Computed values

Formula & Case & Method & r(Ti-O), bond formed, in the product geometry [angstrom] \\
\hline
hydroxylated anatase TiO$_{2}$(001) (4.7 terminal OH nm⁻²) & reaction O-H* + TiCp2Cl2 → O-Ti(C5H5)2Cl* + HCl (first ligand exchange), 1.28 nm² cell & r2SCAN+rVV10 & 1.88 \\